Calculated properties

Q: What does HSE03 give for Mn3CoFe6Ni6 (I4mm)?
A: The density of states within about 0.4 eV of the Fermi level is 0.336 states/eV per atom, the spin polarisation near the Fermi level is -38.33 % and the largest spin moment on one atom is 3.865 μB.

Q: What does rev-vdW-DF2 give for TaW<sub>2</sub> (I4/mmm)?
A: The density of states within about 0.4 eV of the Fermi level is 0.432 states/eV per atom.

Q: What does BEEF-vdW give for a neutral Hf vacancy in Mg<sub>5</sub>HfAg<sub>4</sub> (P4/mmm) (40-atom cell)?
A: The density of states within about 0.4 eV of the Fermi level is 0.443 states/eV per atom.

Task: estimate the r²SCAN result for neutral Al on the As site (next to 1 Al, 1 As and 2 In) in ordered In<sub>0.5</sub>Al<sub>0.5</sub>As (Amm2) (48-atom cell).
Answer: density of states within about 0.4 eV of the Fermi level 0.269 states/eV per atom

Q: What does HSE12 give for Se-site As (site 1 of 4) in TiZr<sub>2</sub>TaSe<sub>8</sub> (C2/m) (1 in 16)?
A: The density of states within about 0.4 eV of the Fermi level is 0.215 states/eV per atom.

Task: estimate the r²SCAN result for Si-site Ga in ordered ZrTiGe<sub>0.5</sub>Si<sub>0.5</sub> (P4mm) (1 in 4).
Answer: density of states within about 0.4 eV of the Fermi level 0.815 states/eV per atom

Task: estimate the r²SCAN result for a neutral Pd vacancy (next to 4 Ga, 2 Mg and 6 Pd) in MgPd<sub>5</sub>Ga<sub>2</sub> (I4/mmm) (32-atom cell).
Answer: density of states within about 0.4 eV of the Fermi level 0.274 states/eV per atom

Q: What does MS-PBEl give for Ca2MgAg4Al3 (P-4m2)?
A: The density of states within about 0.4 eV of the Fermi level is 0.461 states/eV per atom.

Q: What does r²SCAN give for a neutral Hf vacancy (next to 3 Hf, 1 Nb and 12 V) in Hf<sub>3</sub>NbV<sub>8</sub> (Cm) (36-atom cell)?
A: The density of states within about 0.4 eV of the Fermi level is 1.411 states/eV per atom.

Task: estimate the GGA-PBEsol result for PdGaO<sub>2</sub> (P6<sub>3</sub>/mmc).
Answer: density of states within about 0.4 eV of the Fermi level 0.172 states/eV per atom

Task: estimate the r²SCAN+D3(BJ) result for Zr2Sn3PtSe6Te6 (Cm).
Answer: density of states within about 0.4 eV of the Fermi level 0.170 states/eV per atom and energy of mixing from ZrPt2Se3Te3 and ZrSn2Se3Te3 in the P3m1 structure -17.27 meV/atom

Q: What does r²SCAN+D3(BJ) give for RuCu<sub>2</sub>O<sub>5</sub> (C2/m)?
A: The density of states within about 0.4 eV of the Fermi level is 0.556 states/eV per atom.

Task: estimate the r²SCAN result for neutral Zn on the Al site in Zn<sub>4</sub>Al<sub>3</sub> (P6<sub>3</sub>/m) (28-atom cell).
Answer: density of states within about 0.4 eV of the Fermi level 0.334 states/eV per atom

Task: estimate the r²SCAN result for AlB2-type ScB2 (P6/mmm).
Answer: density of states within about 0.4 eV of the Fermi level 0.273 states/eV per atom

Q: What does r²SCAN give for In-site Ga in Au<sub>5</sub>In (P4/mmm) (1 in 4)?
A: The density of states within about 0.4 eV of the Fermi level is 0.311 states/eV per atom.

Q: What does r²SCAN+SOC give for a neutral Ga vacancy in Pt<sub>5</sub>GaP (P4/mmm) (28-atom cell)?
A: The density of states within about 0.4 eV of the Fermi level is 0.420 states/eV per atom.

Task: estimate the HSE12s result for neutral Pd on the Bi site in Ca<sub>2</sub>Pd<sub>3</sub>Bi (R-3m) (24-atom cell).
Answer: density of states within about 0.4 eV of the Fermi level 0.310 states/eV per atom

Q: What does r²SCAN give for Ni-site Nb in Ni<sub>2</sub>In<sub>3</sub> (P-3m1) (1 in 12)?
A: The density of states within about 0.4 eV of the Fermi level is 0.412 states/eV per atom.

Task: estimate the HSE result for neutral Mg on the Li site in LiMgPtSb (F-43m) (32-atom cell).
Answer: density of states within about 0.4 eV of the Fermi level 0.189 states/eV per atom

Q: What does r²SCAN+SOC give for Al-site Ge in ZrNbAlC (P-3m1) (1 in 8)?
A: The density of states within about 0.4 eV of the Fermi level is 0.361 states/eV per atom.

Q: What does HSE give for Hf5NbIn2 (C2/m)?
A: The density of states within about 0.4 eV of the Fermi level is 0.596 states/eV per atom.

Task: estimate the r²SCAN result for Al-site In in WFe<sub>2</sub>Al (P4/mmm) (1 in 8) (remark: doubtful: the cells may be in different spin or electronic states, so their differences needn't come from the stated change).
Answer: density of states within about 0.4 eV of the Fermi level 0.703 states/eV per atom

Task: estimate the r²SCAN result for Li substituting for Mg in Mg2Ga (P63/mmc) (1 in 36).
Answer: density of states within about 0.4 eV of the Fermi level 0.385 states/eV per atom

Task: estimate the HSE result for NbW<sub>2</sub>Mo<sub>5</sub> (I4/mmm).
Answer: density of states within about 0.4 eV of the Fermi level 0.372 states/eV per atom

Q: What does r²SCAN give for W<sub>4</sub>IrRh<sub>3</sub>Ni<sub>16</sub> (P-43m)?
A: The density of states within about 0.4 eV of the Fermi level is 0.996 states/eV per atom and the energy of mixing from WRhNi4 and WIrNi4 in the F-43m structure is 0.394 meV/atom.

Task: estimate the HSE result for Sn-site Sb in Zr<sub>3</sub>Ti<sub>3</sub>Sn<sub>2</sub>Si (P-62m) (25% Sb).
Answer: density of states within about 0.4 eV of the Fermi level 0.317 states/eV per atom

Task: estimate the HSE result for a neutral Ag vacancy in Ca2NiAgC (P4/mmm) (30-atom cell).
Answer: density of states within about 0.4 eV of the Fermi level 0.307 states/eV per atom

Task: estimate the mBEEF result for neutral Zn on the Pt site (site 1 of 3) in Sr<sub>2</sub>Pt<sub>4</sub>Zn<sub>3</sub>Al (P-4m2) (40-atom cell).
Answer: density of states within about 0.4 eV of the Fermi level 0.370 states/eV per atom

Q: What does HISS give for a neutral B vacancy (site 1 of 2) in ScV<sub>3</sub>B<sub>8</sub> (P6/mmm) (48-atom cell)?
A: The density of states within about 0.4 eV of the Fermi level is 0.236 states/eV per atom.

Q: What does r²SCAN+rVV10+SOC give for Sc<sub>4</sub>Pt<sub>2</sub>PdCu (R-3m)?
A: The density of states within about 0.4 eV of the Fermi level is 0.576 states/eV per atom.

Q: What does r²SCAN give for Ir substituting for Ge in MnCoGe (P63/mmc) (1 in 12)?
A: The density of states within about 0.4 eV of the Fermi level is 0.622 states/eV per atom, the spin polarisation near the Fermi level is -2.42 %, the net spin moment of the cell is 45.62 μB and the largest spin moment on one atom is 3.408 μB.

Task: estimate the HSEsol result for a neutral C interstitial in Ti6Ga2C (P4/mmm) (36-atom cell).
Answer: density of states within about 0.4 eV of the Fermi level 0.580 states/eV per atom